| formula | space group | case | theory | remark | result |
|---|---|---|---|---|---|
| tetragonal calcium peroxide | I4/mmm | electrons in the conduction band | HSE06 + spin-orbit coupling | - | Seebeck coefficient at 600 K (doping 1e+18 per cm³) -622 μV/K; Seebeck coefficient at 600 K (doping 1e+19 per cm³) -426 μV/K; Seebeck coefficient at 600 K (doping 1e+20 per cm³) -250 μV/K; Seebeck coefficient at 600 K (doping 1e+21 per cm³) -142 μV/K |
| orthorhombic Ge1 O1 Sr3 | Pnma | electrons in the conduction band | r2SCAN + spin-orbit coupling | The undoped crystal's own electrons and holes change the coefficient by 10 μV/K or more up to 10¹⁸ per cm³ at 600 K and up to 10¹⁹ at 900 K, and the second set's often at heavier doping and lower temperature too. Those values hang on the gap, and on giving electrons and holes the same relaxation time. r2SCAN usually makes a gap too narrow. HSE06 gives these bands a gap of 0.70 eV | Seebeck coefficient at 600 K (doping 1e+21 per cm³) -49 μV/K |
| monoclinic lithium orthoborate | P2_1/c | electrons in the conduction band | HSE06 + spin-orbit coupling | - | Seebeck coefficient at 600 K (doping 1e+21 per cm³) -46 μV/K |
| orthorhombic Ge1 S2 Se2 Sr2 | Ama2 | electrons in the conduction band | r2SCAN + spin-orbit coupling | - | Seebeck coefficient at 600 K (doping 1e+21 per cm³) -30 μV/K |
| tetragonal C8 N8 Ni2 W1 | I4/mcm | valence-band holes | r2SCAN + spin-orbit coupling | The undoped crystal's own electrons and holes change the coefficient by 10 μV/K or more up to 10¹⁸ per cm³ at 900 K, and the second set's often at heavier doping and lower temperature too. Those values hang on the gap, and on giving electrons and holes the same relaxation time. r2SCAN usually makes a gap too narrow | Seebeck coefficient at 600 K (doping 1e+21 per cm³) 63 μV/K |
| rhombohedral barium hexafluoronickelate(IV) | R-3m | valence-band holes | HSE06 + spin-orbit coupling | - | Seebeck coefficient at 600 K (doping 1e+18 per cm³) 769 μV/K; Seebeck coefficient at 600 K (doping 1e+19 per cm³) 571 μV/K; Seebeck coefficient at 600 K (doping 1e+20 per cm³) 374 μV/K; Seebeck coefficient at 600 K (doping 1e+21 per cm³) 188 μV/K |
| trigonal potassium sulfite | P-3m1 | electrons in the conduction band | HSE06 + spin-orbit coupling | - | Seebeck coefficient at 600 K (doping 1e+18 per cm³) -758 μV/K; Seebeck coefficient at 600 K (doping 1e+19 per cm³) -559 μV/K; Seebeck coefficient at 600 K (doping 1e+20 per cm³) -362 μV/K; Seebeck coefficient at 600 K (doping 1e+21 per cm³) -172 μV/K |
| Au3GeP7 | P21/m | holes | r2SCAN + spin-orbit coupling | The undoped crystal's own electrons and holes change the coefficient by 10 μV/K or more up to 10²⁰ per cm³ at 300 K, up to 10²¹ at 600 K and up to 10²¹ at 900 K, and the second set's often at heavier doping and lower temperature too. Those values hang on the overlap, and on giving electrons and holes the same relaxation time. r2SCAN can close a real gap | Seebeck coefficient at 600 K (doping 1e+18 per cm³) 8 μV/K |